Computed values

HSE06 hybrid DFT run on m-HfO2, La_Hf-Sn_Hf complex, most stable geometry for each charge state (remark: the pair may not be bound; not checked against measurements) finished: lowest principal value of the elastic dipole (positive if it expands the crystal) (charge -3, Fermi level at the valence band top) = 34.7 eV, middle principal value of the elastic dipole (positive if it expands the crystal) (charge -3, Fermi level at the valence band top) = 40.0 eV, highest principal value of the elastic dipole (positive if it expands the crystal) (charge -3, Fermi level at the valence band top) = 48.7 eV
DFT (PBEsol) run on W (space group Im-3m), germanium atoms randomly occupying tungsten lattice sites, 6.0 defects per 100 lattice sites finished: shortest distance from Ge to the nearest Ge = 2.81 Å, shortest distance from Ge to the nearest W = 2.65 Å, shortest distance from W to the nearest W = 2.65 Å
transition-state theory on RPBE//r2SCAN+rVV10 run on bare Ir(111), etch step CH3Cl(g) → CH3 (on 1 Ir) + Cl (on 3 Ir) (CH3Cl breaking its C-Cl bond), 1.02 nm² cell (remark: not checked against measurements; a lower path may exist) finished: log10 of the rate of crossing the barrier in s⁻¹ (from the gas at 1 Torr, per free site, 25 °C) = -23.8, log10 of the rate of crossing the barrier in s⁻¹ (from the gas at 1 Torr, per free site, 250 °C) = -12.4, log10 of the rate of crossing the barrier in s⁻¹ (from the gas at 1 Torr, per free site, 600 °C) = -6.1
HSE06 on r2SCAN geometries run on amorphous indium-gallium oxide (1:2 In:Ga), O atom (bonded to 1 In and 2 Ga; 2.56 Å from the defect) at an O vacancy (charge 0; the missing O was bonded to 1 In and 2 Ga; nearest metals Ga at 1.6 Å, In at 1.7 Å, Ga at 1.9 Å, Ga at 3.0 Å and Ga at 3.4 Å) (remark: such values missed their lab check; a learned potential made the glass) finished: quadrupole coupling C_Q of ¹⁷O = 4.82 MHz
r2SCAN meta-GGA run on amorphous In-Zn oxide (In:Zn = 1:5), Zn atom (bonded to 4 O and 1 H; to 4 O without the defect; 1.78 Å from the defect) at an O vacancy with one H 2.7 Å away (charge -1; as H on metal; the missing O was bonded to 4 Zn; the metals nearest to the vacant site are Zn at 1.6 Å, Zn at 1.7 Å, Zn at 1.7 Å, Zn at 2.8 Å and Zn at 3.1 Å) (remark: not checked against measurements; a learned potential made the glass; metals trap two of the electrons, and in HSE06 such forms are almost never as stable as charge +1; without the cell's charged background, about 0.2 eV higher per unit of positive charge; with the core hole its sign may differ) finished: initial-state Zn 1s binding-energy shift (relative to its element's mean in the defect-free film) = 0.08 eV, initial-state Zn 1s binding-energy shift (relative to the same atom without the defect) = -0.20 eV
HSE06-D3(BJ) on r2SCAN+rVV10 geometries run on one H atom on suspended monolayer hexagonal BN with a 21.8° tilt boundary composed of pentagon and heptagon rings that has B–B bonds, relaxed defect not equivalent on both faces, the upper face chosen by convention (remark: r2SCAN+rVV10 missed the one such barrier measured; partly strain, at r2SCAN+rVV10's lattice constant) finished: energy relative to the free atom (at the transition state for passing through) = 0.29 eV, energy relative to ½ H2 (at the transition state for passing through) = 2.55 eV, energy relative to an adatom on the pristine sheet (at the transition state for passing through) = 0.32 eV
r2SCAN meta-GGA run on As_Ga near the Al2O3/In0.5Ga0.5As(001) heterointerface on the cation-terminated face, 3.1 Å into the In0.5Ga0.5As from interface 1, the upper cation-terminated (001) face of In0.5Ga0.5As against Al2O3, site bonded to 4 As (remark: one site in one model; one charge is only metastable; the defect moves or rebonds away from this site; the same calculation in HSE06 missed its lab check) finished: transition level above valence band of In0.5Ga0.5As (+1/0) = 0.26 eV
r2SCAN+rVV10 run on (100) germanium with a 2×1 dimer reconstruction and every dimer atom singly H-terminated, etch step (*Ge)2(*GeH)Ge(OH) + H2O(g) → (*Ge)(*GeH)Ge(OH)2 + *GeH (H2O breaking the Ge-Ge back bond), cell area 1.28 nm² (remark: this method missed its lab check on barriers) finished: activation barrier (from the adsorbed state) = 1.66 eV, transition-state energy (relative to the separated reactants) = 1.15 eV, reverse barrier = 0.75 eV
r2SCAN+rVV10//rev-vdW-DF2 run on reaction Hf(CH3)2(NH3)Cp2* → Hf(CH3)2Cp2* + NH3* on Hf/N-terminated HfN(100) (remark: this method puts whole depositions too far uphill; an adsorbate's ring lies on the surface, and has nearly left its metal; an adsorbed state has a lower form, perhaps behind a barrier) finished: reaction energy (each species adsorbed separately) = 1.00 eV
optB86b-vdW on r2SCAN geometries run on Ta4N3 (space group I4/mmm), La_Ta, NaCl-type lattice with ordered vacancies, most favourable of the nonequivalent sites (remark: not checked against measurements) finished: solution energy (against bulk La and bulk Ta) = 1.40 eV
G0W0 from r2SCAN + r2SCAN relaxation energies run on MgZn3Se4 (space group P-43m), Ir_Mg, alloy with ordered site occupancies (remark: spin-orbit coupling matters here, and is left out; less sure for a partly filled d or f shell; a charge may not be stable; an unsure finite-size correction; the host's gap may be too narrow; not converged with the cell's size; not checked against measurements) finished: transition level above valence band (+3/+2) = 0.18 eV
harmonic transition-state theory on optB88-vdW//rev-vdW-DF2 run on reaction AlH3(N(CH3)3)* → AlH3* + N(CH3)3* on Al-terminated Al3Ti(110) precovered with 6.4 I per nm², supercell area of 1.4 nm² (remark: the same calculation in rev-vdW-DF2 missed its lab check on clean surfaces' barriers; the layer has a lower arrangement that the search missed; any barrier to entering the layer is left out; only an estimate, as no saddle converged; may be too fast, as any rise to the separated fragments isn't counted) finished: log10 of the reaction probability per collision from the gas (300 °C, if the layer doesn't block it) = -1.7
HSE06+rVV10 on r2SCAN+rVV10 geometries run on one Ir atom on free-standing pristine monolayer 1T-PtSe2 (remark: not checked against measurements; may not be converged; at its deepest site the atom has taken the place of one Pt, which it pushed off; a lower state that displaces an atom of the sheet isn't counted) finished: barrier to pass through the sheet from its deepest site = 1.66 eV
HSE06 hybrid DFT run on zinc-blende CdTe (space group F-43m), As_Te-V_Te complex, most stable geometry for each charge state (remark: not checked against measurements) finished: lowest principal value of the elastic dipole (positive if it expands the crystal) (charge +1, Fermi level at the valence band top) = 4.1 eV, middle principal value of the elastic dipole (positive if it expands the crystal) (charge +1, Fermi level at the valence band top) = 4.2 eV, highest principal value of the elastic dipole (positive if it expands the crystal) (charge +1, Fermi level at the valence band top) = 4.5 eV
r2SCAN meta-GGA run on amorphous In-Ga-Zn-O (In:Ga:Zn = 1:2:1), O atom (bonded to 2 In, 1 Ga and 1 Zn at 1.89 to 2.27 Å), sample 6, generated by quenching, no defect introduced (remark: such values missed their lab check; a learned potential made the glass) finished: quadrupole coupling C_Q of ¹⁷O = 1.48 MHz, field-gradient asymmetry η = 0.71
r2SCAN+rVV10 run on (10-10) surface of β-Si3N4 terminated by NH2 (4.5 nm⁻²) and NH (4.5 nm⁻²), etch step (*N)2SiF2 + HF(g) → (*N)SiF3 + *NH (HF breaking the Si-N back bond, with a neighbouring group of the surface as the proton's relay; once the site has reacted with 1 HF), cell area 1.32 nm² (remark: this method missed its lab check on barriers) finished: activation barrier (from the adsorbed state) = 1.49 eV, transition-state energy (relative to the separated reactants) = 0.56 eV, reverse barrier = 1.68 eV